According to HSE06 hybrid DFT, Br on O's site in bixbyite In2O3 in Ia-3 (charge +2, spin 1/2, about C1 symmetry, nucleus: In with 6 O at 2.08 to 2.30 Å, 2.3 Å from the atom with the most spin) has a quadrupolar coupling constant C_Q of ¹¹⁵In of 154 MHz, an EFG asymmetry parameter η of 0.68, a site spin magnetisation (Voronoi-cell integration) of 0.000 electrons, a s contribution to the site's PAW-sphere spin magnetisation of -0.008 electrons, a net p-electron spin within the atom's projector augmented-wave sphere of -0.003 electrons and a d-projected spin magnetization within the atom's PAW sphere of 0.010 electrons.